[HSE06 ΔSCF on r²SCAN+rVV10 geometries] unpassivated germanium (100) in the p(2×2) tilted-dimer structure, surface Ge atom (bonded to 3 Ge, and to Hf of the adsorbate; 0.4 Å below the adsorbate-free surface's top heavy atom) beside the adsorbed product of the step Hf(NMe2)3* → Hf(NMe2)2* + NMe2* (earlier: Hf(NMe2)4 dissociates at its bond to NMe2), coverage 0.78 × 10¹⁴ cm⁻² (remark: its lab check passed, but had no case like this; a 3p hole stands in for the 3d one; the product may have lower forms): Ge 3d5/2 binding energy (referenced to the vacuum level of the adsorbate-free surface, calibrated to one measured line) = 33.60 eV, ΔBE(Ge 3d5/2) vs. the substrate peak = -0.22 eV